Computed values

Crystal, Symmetry, Case, Method, Remark, Result
orthorhombic BaSi6ON8, Imm2, N(O), DFT-HSE06, -, (-1/0) level relative to the valence band maximum 1.44 eV; (-1/0) level's depth below the conduction band minimum 4.19 eV
orthorhombic Cs2Te2, Pbam, "O(Te), at the defect's most favorable μ limit", r²SCAN+rVV10 with HSE06 band edges, further charges may be stable, energy of formation for net charge +1 with the electron chemical potential at the VBM 1.15 eV; energy of formation for net charge 0 with the electron chemical potential at the VBM 1.43 eV
cubic cesium germanium bromide(310) slab, Pm-3m, "outermost layer a half-occupied layer of CsGeBr, subsurface 2 Br", r²SCAN+rVV10, -, half the trace of the surface stress tensor (tensile positive) -0.2 N/m
2H-SnS2, P-3m1, "Fe on Sn's site, in the growth that favours it most", r²SCAN+rVV10 with HSE06 band edges, further charges may be stable, energy of defect formation with the Fermi level at the gap centre 1.17 eV
NaCl-type mercury selenide(210) slab, -, "outermost layer HgSe, subsurface HgSe", DFT-r2SCAN, -, half the trace of the surface stress tensor (tensile positive) -0.1 N/m
BaIn2Se4, Fddd, "In on Se's site, site 32h at 0.02 0.09 0.75", r²SCAN+rVV10 with HSE06 band edges, further charges may be stable, luminescence band width at room temperature for capture of an electron by the defect with charge +2 0.35 eV
cubic ordered AlSb0.125As0.875, F-43m, -, DFT-r2SCAN, -, shortest Al–As distance 2.46 Å; shortest Al–Sb distance 2.59 Å
monoclinic Mg3Hf2ZrN6(111) slab, C2/m, "outermost layer MgHfN2, subsurface MgZrN2, from the bulk band edges", DFT-HSE06, -, conduction band minimum below the vacuum level 2.7 eV
tetragonal hafnium silicate (HfSiO4), I4_1/amd, "Vac(Hf), at the defect's most favorable μ limit", r²SCAN with HSE06 band edges, -, energy of defect formation with the Fermi level at the gap centre 3.45 eV
monoclinic RbNaTiO3(101) slab, C2/c, "outermost layer O, subsurface RbNaTiO, from the bulk band edges", DFT-r2SCAN, -, ionization potential (IP) 5.5 eV
tetragonal SrZnSbF(100) slab, P4/nmm, "outermost layer SrZnSbF, subsurface SrZnSbF", DFT-r2SCAN, -, Δz of surface Sr (positive away from the slab center) -0.27 Å; Δz of surface Zn (positive away from the slab center) -0.28 Å; Δz of surface Sb (positive away from the slab center) 0.22 Å; Δz of surface F (positive away from the slab center) -0.17 Å
cubic NiCoCr4S8(100) slab, F-43m, "outermost layer Ni, subsurface Cr2S4, from the bulk band edges", DFT-r2SCAN, -, conduction band minimum below the vacuum level 5.3 eV